Computed values

| crystal | system | functional | remark | result |
|---|---|---|---|---|
| antipolar orthorhombic (Pbca) Hf$_{0.5}$Zr$_{0.5}$O$_2$ co-doped with 9.38 cat.% Ga and 9.38 cat.% V | stress-free, one quasi-random Hf13Zr13Ga3V3O64 cell | r²SCAN+rVV10 | - | cell volume per cation 32.40 Å3 |
| barium-doped Hf$_{0.5}$Zr$_{0.5}$O$_2$ in the polar Pca2_1 phase, Ba on 3.12% of cation sites with compensating V_O on 1.56% of O sites | (001) film at -2% biaxial strain, one quasi-random Zr16Hf15BaO63 cell, lowest unconstrained path found for polarization reversal in 32 formula units | r²SCAN+rVV10 | - | transition-state cell volume normalised by the number of cation sites 33.00 Å3; calculated bandgap (at the transition state) 4.41 eV |
| wurtzite ZnO with 4.17% Li and 4.17% Sc on the cation sublattice | stress-free, one quasi-random Zn44Li2Sc2O48 cell, uniform polarization reversal through the layered hexagonal structure | r²SCAN+rVV10 | - | transition-state cell volume normalised by the number of cation sites 22.46 Å3; axial ratio c/a at the transition state 1.300; calculated bandgap (at the transition state) 1.48 eV |
| rock salt GaN with P on 4.17% of the anion sites | stress-free, Ga48P2N46 cell | r²SCAN+rVV10 | - | cell volume per cation 20.83 Å3 |
| wurtzite AlN with Mg on 8.33% of the cation sites and Ti on 8.33% of the cation sites | (0001) film at +3% biaxial strain, one quasi-random Al40Mg4Ti4N48 cell, uniform polarization reversal through the layered hexagonal structure | r²SCAN+rVV10 | - | transition-state cell volume normalised by the number of cation sites 19.41 Å3; axial ratio c/a at the transition state 1.316; calculated bandgap (at the transition state) 1.39 eV |
| polar orthorhombic (Pca21) HfO2 with Al on 3.12% of the cation sites and V on 3.12% of the cation sites | stress-free, one quasi-random Hf30AlVO64 cell, uniform polarization reversal with oxygen crossing the cation planes, through Pbcm | r²SCAN+rVV10 | - | transition-state cell volume normalised by the number of cation sites 31.99 Å3; calculated bandgap (at the transition state) 1.91 eV |
| Se-substituted polar orthorhombic HfO$_2$ (Pca2_1) with Se on 3.12% of the anion sites | stress-free, Hf32O62Se2 cell, uniform polarization reversal with the polar and spacer layers swapping roles | r²SCAN+rVV10 | - | transition-state cell volume normalised by the number of cation sites 36.21 Å3; calculated bandgap (at the transition state) 3.01 eV |
| wurtzite Al0.67Sc0.33N with As on 8.33% of the anion sites | stress-free, one quasi-random Al32Sc16N44As4 cell | r²SCAN+rVV10 | - | cell volume per cation 24.48 Å3; c/a ratio 1.543; ⟨u⟩ 0.3934 |
| rock salt AlN with B on 8.33% of the cation sites and La on 8.33% of the cation sites | stress-free, one quasi-random Al40B4La4N48 cell | r²SCAN+rVV10 | - | cell volume per cation 18.73 Å3 |
| ZrO$_2$:(Ba,Mo) in the polar Pca2₁ phase, on 3.12% and 3.12% of cation sites respectively | stress-free, one quasi-random Zr30BaMoO64 cell, uniform polarization reversal with the polar and spacer layers swapping roles | r²SCAN+rVV10 | - | transition-state cell volume normalised by the number of cation sites 34.64 Å3; calculated bandgap (at the transition state) 2.38 eV |
| wz-ZnS with a cation-site Mg concentration of 25% | stress-free, one quasi-random Zn36Mg12S48 cell, uniform polarization reversal through the layered hexagonal structure | r²SCAN+rVV10 | - | transition-state cell volume normalised by the number of cation sites 39.55 Å3; axial ratio c/a at the transition state 1.398; calculated bandgap (at the transition state) 2.07 eV |
| antipolar orthorhombic (Pbca) HfO$_2$ doped with 6.25 cat.% Y, charge-compensated by oxygen vacancies on 1.56% of the O sites | clamped to the polar phase's (001) plane at 0% biaxial strain, in its own lowest orientation, one quasi-random Hf30Y2O63 cell | r²SCAN+rVV10 | - | cell volume per cation 33.41 Å3; (σ$_{xx}$ + σ$_{yy}$)/2 with z along the plane normal, tensile positive 1.0 GPa |
| Sc-doped wurtzite ZnO with Sc on 8.33% of cation sites and charge-compensating vacancies on 4.17% of cation sites | stress-free, one quasi-random Zn42Sc4O48 cell | r²SCAN+rVV10 | - | cell volume per cation 23.61 Å3; c/a ratio 1.565; ⟨u⟩ 0.3961 |
| cerium-doped ZrO$_2$ in the polar Pca2_1 phase, Ce on 6.25% of cation sites | (001) film at +2% biaxial strain, one quasi-random Zr30Ce2O64 cell, uniform polarization reversal with the polar and spacer layers swapping roles | r²SCAN+rVV10 | the band's highest image may be no saddle | transition-state cell volume normalised by the number of cation sites 35.42 Å3; calculated bandgap (at the transition state) 2.56 eV |
| tetragonal polymorph of Hf$_{0.5}$Zr$_{0.5}$O$_2$ (P42/nmc) with titanium replacing 12.5% of the host cations | clamped to the polar phase's (111) plane at +2% biaxial strain, in its own lowest orientation, one quasi-random Hf14Zr14Ti4O64 cell | r²SCAN+rVV10 | the tetragonal cell is distorted, and is tetragonal only on average | cell volume per cation 33.62 Å3; (σ$_{xx}$ + σ$_{yy}$)/2 with z along the plane normal, tensile positive 0.9 GPa |
| planar-constrained hexagonal h-GaN with 8.33% of the cations replaced by Be and 8.33% by Zr | stress-free, one quasi-random Ga40Be4Zr4N48 cell | r²SCAN+rVV10 | - | cell volume per cation 22.43 Å3; c/a ratio 1.444 |
| wurtzite Zn0.67Mg0.33O with Li on 4.17% of the cation sites and compensating vacancies on 2.08% of the O sites | stress-free, one quasi-random Zn30Mg16Li2O47 cell, lowest unconstrained path found for polarization reversal in 48 formula units | r²SCAN+rVV10 | - | transition-state cell volume normalised by the number of cation sites 22.62 Å3; axial ratio c/a at the transition state 1.350; calculated bandgap (at the transition state) 1.97 eV |
| europium-doped HfO$_2$ in the polar Pca2_1 phase, Eu on 6.25% of cation sites with compensating V_O on 1.56% of O sites | stress-free, one quasi-random Hf30Eu2O63 cell, lowest unconstrained path found for polarization reversal in 32 formula units | r²SCAN+rVV10 | 4f levels left out | transition-state cell volume normalised by the number of cation sites 33.26 Å3; calculated bandgap (at the transition state) 3.95 eV |
| co-substituted antipolar Pbca-ZrO$_2$ with Ta at a cation fraction of 6.25% and N at an anion fraction of 3.12% | stress-free, one quasi-random Zr30Ta2O62N2 cell | r²SCAN+rVV10 | - | cell volume per cation 33.50 Å3 |
| cerium-doped HfO$_2$ in the polar Pca2_1 phase, Ce on 12.5% of cation sites | (111) film at -2% biaxial strain, one quasi-random Hf28Ce4O64 cell, lowest unconstrained path found for polarization reversal in 32 formula units | r²SCAN+rVV10 | the saddle is unconfirmed | transition-state cell volume normalised by the number of cation sites 34.33 Å3; calculated bandgap (at the transition state) 2.50 eV |
| strontium-doped tetragonal HfO$_2$ (P42/nmc), 3.12% of cation sites, with O vacancies on 1.56% (compensating) plus 3.12% (uncompensated) of O sites | stress-free, one quasi-random Hf31SrO61 cell | r²SCAN+rVV10 | the tetragonal cell is distorted, and is tetragonal only on average | cell volume per cation 33.11 Å3 |
| barium-doped Hf$_{0.5}$Zr$_{0.5}$O$_2$ in the polar Pca2_1 phase, Ba on 6.25% of cation sites with compensating V_O on 3.12% of O sites | (111) film at -2% biaxial strain, one quasi-random Hf15Zr15Ba2O62 cell, lowest unconstrained path found for polarization reversal in 32 formula units | r²SCAN+rVV10 | - | transition-state cell volume normalised by the number of cation sites 33.69 Å3; calculated bandgap (at the transition state) 4.41 eV |
| zinc blende Zn0.67Mg0.33O with Al on 4.17% of the cation sites and compensating vacancies on 2.08% of the cation sites | stress-free, one quasi-random Zn29Mg16Al2O48 cell | r²SCAN+rVV10 | - | cell volume per cation 23.29 Å3 |
| barium-doped HfO$_2$ in the polar Pca2_1 phase, Ba on 6.25% of cation sites with compensating V_O on 3.12% of O sites | (111) film at +2% biaxial strain, one quasi-random Hf30Ba2O62 cell, uniform polarization reversal with oxygen crossing the cation planes, through Pbcm | r²SCAN+rVV10 | - | transition-state cell volume normalised by the number of cation sites 34.08 Å3; calculated bandgap (at the transition state) 3.99 eV |